Calculations on SrMgSn2O6 [R3] with r²SCAN yield a mean electron effective mass of 0.34 m_e.

With r²SCAN with independent particles and G0W0's gap, at long wavelengths, we obtain for RbB5C [Pm] (gap: G0W0, wavelength: 1550, thickness: 500) a long-wave refractive index by independent particles of 2.40 and a long-wave birefringence by independent particles of 0.021.

With anisotropic Eliashberg theory in PBEsol, we obtain for La2BiTe [R-3m] a superconducting temperature by anisotropic Eliashberg theory of 0.0 K.

Calculations on NaCdSb [F-43m] with PBEsol, at 300 K with vibrations yield a volume at 300 K with vibrations by PBEsol of 27.83 Å³ per atom.

With G0W0 from r²SCAN, we obtain for Ho2ScTaO7 [Imma] (remark: 4f levels left out) a least direct gap by G0W0 from r2SCAN of 4.98 eV and an excess of the least direct gap over the band gap by G0W0 from r2SCAN of 0.02 eV.

Calculations on Al2WO6 [P-31m] with DD-RSH-CAM with spin-orbit coupling yield a calculated excess of the least direct gap over the band gap by DD-RSH-CAM of 0.51 eV.

Calculations on KSn2Br5 [I4/mcm] with r²SCAN+rVV10 yield a density-of-states mass of the electrons of 1.04 mₑ, an electron mass in the lightest direction of 0.29 mₑ, an electron mass in the heaviest direction of 49.07 mₑ, an electrons' distance to the next band at their edge of 0.38 eV, a density-of-states mass of the holes of 4.05 mₑ and a hole mass in the lightest direction of 1.52 mₑ.

Calculations on indium monosulfide (InS) [Pbca] with r²SCAN+rVV10 yield a formation energy of -0.70 eV/atom. Experimentally, InS (Pnnm) has a formation enthalpy of -138.1 kJ/mol (298.15 K).